compound & space group & system & functional & remark & formation energy [eV/atom] \\
\hline
tetragonal Fe$_{6}$ScAlN & P4mm & 1 + 1 superlattice & r2SCAN & doubtful: it includes the strain energy of another functional's geometry & -0.04 \\
monoclinic La$_{2}$AgAuO$_{4}$ & P2 & 2 + 2 superlattice & HSE06 & - & -2.28 \\
B19 TiAu & Pmma & - & r2SCAN & doubtful & -0.48 \\
cubic RbBaP & F$\bar{4}$3m & - & PET-OMat-S (machine-learned potential) & - & -0.60 \\
trigonal In$_{4}$Sb & P$\bar{3}$m1 & - & PBEsol & - & 0.04 \\
MoWSiGe3 & Amm2 & 1 + 1 superlattice & PBEsol & - & -0.22 \\
monoclinic SrSb$_{2}$ & P2$_{1}$/m & - & r2SCAN & - & -0.80 \\
orthorhombic V$_{2}$IrRh & Cmmm & 2 + 2 superlattice & HSE06 & - & -0.66 \\
HfZrAl3 & Cc & 2 + 2 superlattice & PBEsol & - & -0.48 \\
MnSeTe & - & sheet & rVV10 & - & -0.18 \\
tetragonal IrAl$_{5}$ & P4/mmm & - & HSE06 & doubtful: it includes the strain energy of another functional's geometry & -0.38 \\
orthorhombic Pt$_{2}$Ag$_{5}$Au$_{5}$ & Pmma & 2 + 2 superlattice & LDA & doubtful: it includes the strain energy of another functional's geometry & 0.02 \\
trigonal YLuH$_{2}$ClI$_{3}$ & P3m1 & 1 + 1 superlattice & rVV10 & - & -1.53 \\
hexagonal CoPd$_{3}$ & P6$_{3}$/mmc & - & PBEsol & - & 0.06 \\
orthorhombic W$_{4}$B$_{3}$C$_{3}$ & Amm2 & 1 + 1 superlattice & r²SCAN+SOC & doubtful: it includes the strain energy of another functional's geometry & 0.34 \\
rhombohedral TiNi$_{4}$ & R$\bar{3}$m & - & r²SCAN+rVV10 & doubtful: it includes the strain energy of another functional's geometry & 0.04 \\